DFT results

[PET-OMat-S (machine-learned potential)] Ca1 Cu5 (No. 191), (11-20) biaxial strain, ε = +0.5%: volume = 15.2 Å3/atom